NbNi<sub>4</sub>Ru<sub>2</sub>Si<sub>10</sub>W (#5) / LAK / density of states N(E) averaged over approximately E<sub>F</sub> ± 0.4 eV: 0.226 states/eV per atom
MoRuAl (P-6m2, No. 187) / RPA@r2SCAN / formation energy: -0.12 eV atom⁻¹
TiMo<sub>2</sub>Al<sub>2</sub> (P4/mbm, No. 127), under biaxial strain of -2.4% in the (110) plane / PBEsol / density of states N(E) averaged over approximately E<sub>F</sub> ± 0.2 eV: 0.389 states/eV per atom / energy relative to the unstrained structure: 21.28 meV atom⁻¹ / mean in-plane stress σ<sub>∥</sub> (positive = tensile): -9.635 GPa
antifluorite Li2Se (Fm-3m) / PBEsol / polycrystalline shear modulus in the Voigt-Reuss-Hill approximation: 26.97 GPa / Young's modulus E in the Hill approximation: 64.45 GPa / elastic constant C<sub>11</sub>: 68.45 GPa / elastic constant C<sub>12</sub>: 18.59 GPa / elastic constant C<sub>44</sub>: 28.41 GPa
Au<sub>4</sub>Ag<sub>4</sub>Ge (I4/mmm, No. 139) / MACE-MPA-0 (machine-learned potential) (remark: without LO-TO splitting) / top zone-centre optical mode: 129 cm⁻¹
SrFe<sub>2</sub>O<sub>6</sub> (P-31m, No. 162) / HSE06 (remark: not the ground state) / magnetization M: 0.67 μB per atom
PbS (P63mc) / r2SCAN+rVV10 / ρ: 6.755 g/cm3 / avg. NN distance r<sub>NN</sub>: 2.682 Å / length of lattice vector a: 3.978 Å / lattice parameter c: 17.17 Å / average distance from the S site to its 3 nearest neighbors: 2.682 Å; vs observed: PbS (cubic, Fm-3m): density = 7500 kg/m³ (299 K)
HgCdTe<sub>2</sub> (R3m, No. 160) / rVV10 (remark: doubtful: it includes the strain energy of another functional's geometry) / formation energy: -0.20 eV atom⁻¹